Simulation summary

Sn₂BaCl₆ (C2/m) / HSE06 hybrid DFT / calculated band gap 3.88 eV
ZnSrSb₂ (Pnma) / r2SCAN meta-GGA / calculated band gap 0.00 eV
Ta₂TiO₆ (C2/m) / r2SCAN+U / calculated band gap 0.16 eV
PdCl₂ (C2/m) / HSE06+D3 / calculated band gap 2.31 eV
scheelite-type MoPbO₄ / HSEsol / calculated band gap 3.73 eV
TiIn₂Cu₂S₄ (P4₂/mcm) / HSE06 hybrid DFT / calculated band gap 1.58 eV
AgYTe₂ (P-42₁m) / r2SCAN+rVV10 / calculated band gap 1.07 eV
Sn₃NiK (Pm-3m) / r2SCAN meta-GGA / calculated band gap 0.00 eV
CaAlF5 (Pnma) / r2SCAN meta-GGA / calculated band gap 8.19 eV
AuRb₂Br (P4/mmm) / HSE06 hybrid DFT / calculated band gap 1.86 eV
RbAsO₂ (Ibam) / DD-r2SCANH with spin-orbit coupling / calculated band gap 5.89 eV
MnCoBaOSe₂ (P2₁/m) / r2SCAN meta-GGA / calculated band gap 1.22 eV
Tl₅Se₂Br (I4/mcm) / r2SCAN meta-GGA / calculated band gap 0.60 eV
zinc-blende CuCl (F-43m) / HSE06 hybrid DFT / calculated band gap 2.44 eV [measured: band gap = 3.5 eV (direct)]
SO₃I₂Cl (C2/m) / DD-r2SCANH with spin-orbit coupling / calculated band gap 1.67 eV
KLaTi2O6 (I-42m) / DD-r2SCANH with spin-orbit coupling / calculated band gap 3.76 eV